Relaxed structures from a DFT study of the reaction Si2H6* → 2 SiH3* on Si-terminated tetragonal MoSi2(112) precovered with 2.4 (CH3)3CN per nm²

They can include metastable forms and reference structures, such as a clean host or a free molecule. Learned potentials proposed many of the starting structures, and made any amorphous part.

A slab (C16H36Mo32N4Si80), relaxed in rev-vdW-DF2 with the first 64 atoms held:
168
Lattice="12.8556 0 0 -0.0108 12.8556 0 0 0 30" pbc="T T F"
Si 0.033 0.033 6
Si 6.461 0.033 6
Si 3.244 3.247 6
Si 9.672 3.247 6
Si 0.028 6.461 6
Si 6.456 6.461 6
Si 3.239 9.675 6
Si 9.667 9.675 6
Si 4.03 0.817 6.673
Si 10.458 0.817 6.673
Si 0.814 4.031 6.673
Si 7.242 4.031 6.673
Si 4.025 7.245 6.673
Si 10.453 7.245 6.673
Si 0.808 10.459 6.673
Si 7.236 10.459 6.673
Mo 1.63 1.631 7.321
Mo 8.058 1.631 7.321
Mo 4.841 4.845 7.321
Mo 11.269 4.845 7.321
Mo 1.624 8.059 7.321
Mo 8.052 8.059 7.321
Mo 4.836 11.273 7.321
Mo 11.263 11.273 7.321
Si 5.657 2.445 7.968
Si 12.085 2.445 7.968
Si 2.44 5.659 7.968
Si 8.868 5.659 7.968
Si 5.652 8.873 7.968
Si 12.079 8.873 7.968
Si 2.435 12.087 7.968
Si 8.863 12.087 7.968
Si 0.015 0.015 8.641
Si 6.443 0.015 8.641
Si 3.226 3.229 8.641
Si 9.654 3.229 8.641
Si 0.01 6.443 8.641
Si 6.438 6.443 8.641
Si 3.221 9.657 8.641
Si 9.649 9.657 8.641
Mo 4.042 0.829 9.289
Mo 10.47 0.829 9.289
Mo 0.826 4.043 9.289
Mo 7.253 4.043 9.289
Mo 4.037 7.257 9.289
Mo 10.465 7.257 9.289
Mo 0.82 10.471 9.289
Mo 7.248 10.471 9.289
Si 1.642 1.643 9.937
Si 8.069 1.643 9.937
Si 4.853 4.857 9.937
Si 11.281 4.857 9.937
Si 1.636 8.071 9.937
Si 8.064 8.071 9.937
Si 4.847 11.285 9.937
Si 11.275 11.285 9.937
Si 5.639 2.427 10.609
Si 12.066 2.427 10.609
Si 2.422 5.641 10.609
Si 8.85 5.641 10.609
Si 5.633 8.855 10.609
Si 12.061 8.855 10.609
Si 2.417 12.069 10.609
Si 8.845 12.069 10.609
Mo 0.024 0.013 11.309
Mo 6.439 0.026 11.288
Mo 3.231 3.222 11.285
Mo 9.662 3.234 11.287
Mo 0.017 6.445 11.287
Mo 6.445 6.446 11.261
Mo 3.218 9.673 11.29
Mo 9.663 9.662 11.288
Si 4.013 0.834 11.866
Si 10.448 0.835 11.886
Si 0.82 4.01 11.876
Si 7.228 4.025 11.857
Si 4.025 7.239 11.871
Si 10.451 7.246 11.871
Si 0.824 10.434 11.871
Si 7.228 10.457 11.878
Si 11.272 4.801 12.631
Si 4.831 11.242 12.649
Si 11.233 11.234 12.611
Si 1.604 1.613 12.706
Si 8.017 1.641 12.707
Si 4.839 4.838 12.672
Si 1.602 8.037 12.708
Si 8.02 8.04 12.691
Mo 2.427 5.623 13.14
Mo 8.85 5.631 13.149
Mo 5.616 8.837 13.144
Mo 5.621 2.43 13.181
Mo 12.057 2.409 13.196
Mo 12.059 8.826 13.204
Mo 2.409 12.068 13.22
Mo 8.828 12.068 13.163
Si 3.307 9.44 13.848
Si 9.424 9.714 13.842
Si 0.037 0.023 13.922
Si 6.48 0.01 13.894
Si 3.033 3.3 13.858
Si 9.479 3.289 13.862
Si 0.033 6.435 13.885
Si 6.454 6.436 13.852
Si 4.166 0.636 14.329
Si 10.537 7.003 14.347
Si 0.627 10.542 14.333
Si 10.553 0.585 14.369
Si 7.193 4.035 14.376
Si 0.73 4.081 14.412
Si 4.108 7.055 14.415
Si 7.089 10.469 14.427
N 4.121 2.361 14.946
N 10.47 8.734 14.931
N 10.537 2.325 14.952
N 2.352 10.491 14.957
H 5.277 4.579 16.137
H 11.7 4.479 16.24
H 4.793 10.503 16.209
H 11.406 10.93 16.172
H 3.509 4.72 16.327
C 10.645 2.582 16.447
C 4.26 2.669 16.429
H 9.926 4.642 16.374
C 10.476 8.977 16.43
H 9.647 10.999 16.43
H 4.096 12.124 16.45
H 12.772 2.112 16.51
H 6.394 2.267 16.477
C 2.624 10.526 16.452
H 1.662 8.56 16.617
H 12.601 8.591 16.585
H 8.291 8.896 16.558
H 1.501 12.389 16.65
H 8.484 2.627 16.707
H 2.1 2.692 16.714
C 10.8 4.076 16.731
C 4.401 4.171 16.665
H 3.431 8.508 16.721
C 10.568 10.476 16.724
C 4.017 11.069 16.747
H 9.095 7.33 16.841
H 11.715 0.727 16.9
H 5.403 0.853 16.903
H 9.196 1.002 16.897
H 11.595 7.157 16.89
H 2.848 1.096 16.983
C 11.842 1.817 17.017
C 5.481 1.947 16.998
C 11.666 8.247 17.046
C 9.17 8.415 17.015
C 2.541 9.092 17.004
C 9.351 2.074 17.1
C 2.983 2.176 17.123
H 0.571 10.931 17.09
C 1.567 11.401 17.131
H 4.532 4.361 17.742
H 10.898 4.236 17.816
H 10.727 10.638 17.802
H 4.222 11.001 17.828
H 11.939 2.034 18.092
H 5.582 2.185 18.068
H 11.708 8.435 18.129
H 9.138 8.596 18.101
H 2.484 9.117 18.103
H 9.391 2.224 18.19
H 3.036 2.383 18.204
H 1.825 11.544 18.191
